Within optB86b-vdW, Mn2ZnC (R-3m) is found to have an electronic density of states near the Fermi level (within about 0.2 eV) of 0.613 states/eV per atom, a ⟨vF⟩ of 2.457 10⁵ m/s, a spin polarization P close to the Fermi level of -26.80 % and a highest spin moment of any atom of 2.198 μB.
LuNiSi (I41md) (on the lattice of CeNiSi) was studied in MACE-MPA-0 (machine-learned potential), where its Voigt–Reuss–Hill shear modulus equals 29.51 GPa, its Young's modulus (Voigt–Reuss–Hill average) equals 77.68 GPa, its C11 equals 97.63 GPa, its C12 equals 41.02 GPa, its C13 equals 62.49 GPa and its C33 equals 122.3 GPa.
D022 NbAl3 (I4/mmm) (+0.75% shear strain between [100] and [001]) was studied in PBEsol+DMFT, where its largest long-lived d-shell local moment in the paramagnetic state equals 0.059 μB, its maximum short-time (τ = 0) d-shell moment equals 1.700 μB and its quasiparticle mass renormalisation equals 1.084.
Within DFT-LDA, WC-type ZrTe (+2.4% uniaxial strain along [11-20]) is found to have an electronic density of states near the Fermi level (within about 0.2 eV) of 0.163 states/eV per atom, a ⟨vF⟩ of 3.090 10⁵ m/s, a strain energy of 3.971 meV per atom and an axial stress under uniaxial loading (tensile positive) of 2.272 GPa.
Within DFT-LDA, TeAsI (Pm) (Pm order with 67% unlike pairs) is found to have a calculated band gap Eg of 0.52 eV.
Within HSE06 hybrid DFT, RbNa2AgO2 (I4/mmm) (on the lattice of CsNa2AgO2) is found to have a calculated band gap Eg of 2.98 eV.
Within r2SCAN meta-GGA, Lu2Nb2O7 (Fd-3m) is found to have an electronic density of states near the Fermi level (within about 0.4 eV) of 0.348 states/eV per atom.
Mn3Fe2Co2 (R3m) was studied in r²SCAN+rVV10 (remark: doubtful: it includes the strain energy of another functional's geometry), where its formation enthalpy equals 0.49 eV/atom.
NbS (P-6m2) (+2% biaxial strain in the (10-10) plane, other dimensions held) was studied in r²SCAN+rVV10+SOC, where its calculated band gap Eg equals 0.00 eV.
Mg2Sc2O5 (P63/mmc) (-1.5% uniaxial strain along [1-100]) was studied in DFT (PBEsol), where its strain energy equals 1.291 meV per atom and its axial stress under uniaxial loading (tensile positive) equals -2.072 GPa.
Pt2Ni3Pb4 (P3m1) (at 9 GPa) was studied in HSE06 hybrid DFT, where its electronic density of states near the Fermi level (within about 0.2 eV) equals 0.344 states/eV per atom.
CaSnF6 (Fm-3m) was studied in r²SCAN-L, where its average volume per atom equals 18.7 Å^3/atom.
Within r2SCAN meta-GGA, Ga4TiO8 (C2/m) (at 4 GPa) is found to have an effective mass of electrons of 1.23 mₑ.
CeFe2In3 (P6/mmm) was studied in PET-OMat-S (machine-learned potential), where its C44 equals 44.39 GPa, its largest normal-mode wavenumber at the simulation cell's Brillouin-zone center equals 262.7 1/cm, its νH equals 0.281, its longitudinal acoustic velocity (polycrystalline average) equals 3.942 km s⁻¹, its polycrystalline transverse sound velocity equals 2.176 km s⁻¹ and its elastic-constant Debye temperature TD equals 260.2 K.
Within EV93, Sc3Fe2Ru6Ni (R-3m) is found to have a magnetic moment per atom of 0.35 μB per atom.
Sn2Ge3SSe4 (R3m) was studied in MACE-MPA-0 (machine-learned potential) (remark: without LO-TO splitting), where its highest-frequency Γ mode without LO–TO splitting equals 225 1/cm.
Within r2SCAN meta-GGA, Co2PdMn4 (I4mm) (remark: not the ground state; doubtful) is found to have an electronic density of states near the Fermi level (within about 0.2 eV) of 0.771 states/eV per atom, a spin polarization P close to the Fermi level of -6.88 % and a highest spin moment of any atom of 3.170 μB.
BaVCl6 (R-3) was studied in r2SCAN meta-GGA, where its magnetic moment per atom equals 0.12 μB per atom.
GaBr2 (C2/m) (at 3 GPa) was studied in DFT-LDA, where its effective mass of electrons equals 0.27 mₑ.
Within HISS, RbI (R3m) is found to have a calculated smallest valence-to-conduction band gap at the same k-point of 5.041 eV and a hole effective mass (harmonic mean over directions) of 1.362 mₑ. In the lab, RbI (NaCl structure, Fm-3m) shows a band gap of 6.3 eV.
Within HSE12s+SOC, NiRuAl3 (Cmmm) is found to have a calculated band gap Eg of 0.00 eV.
Within r2SCAN meta-GGA, Ga2SnTe (I-42d) (remark: doubtful: the gap is so narrow that the bands may be inverted) is found to have an effective mass of electrons of 0.02 mₑ.
Within WC, ordered Ga0.4Sc0.6N (I4/mmm) (on the lattice of Ga2Al3N5) is found to have an electronic density of states near the Fermi level (within about 0.2 eV) of 0.015 states/eV per atom.
Ti2TlN (R3m) was studied in DFT (PBEsol), where its formation enthalpy equals -1.10 eV/atom.